{"formula": "V2FeAgO7", "sg": "P-1, #2", "xc": "r²SCAN+U", "calculated direct band gap [eV]": 1.69}
{"formula": "WLa2H6", "sg": "Fm-3m, #225", "xc": "r²SCANh", "calculated direct band gap [eV]": 1.30, "theoretical density [g cm⁻³]": 7.03}
{"formula": "CaScMoO4", "sg": "Imma", "xc": "hybrid DFT (HSE06)", "calculated direct band gap [eV]": 2.89, "theoretical density [g cm⁻³]": 4.38}
{"formula": "ScLuHo2S6", "sg": "R3, #146", "xc": "hybrid DFT (HSE06)", "remark": "4f levels left out", "calculated direct band gap [eV]": 3.34}